| formula | symmetry | method | Fröhlich coupling constant αh | dimensionless Fröhlich coupling strength for conduction electrons |
|---|---|---|---|---|
| Mg₃V₂O₈ (magnesium orthovanadate) | Cmce | r2SCAN | 4.4 | 6.0 |
| MgHgSi2P4 | I-4 | r2SCAN | 0.35 | 0.27 |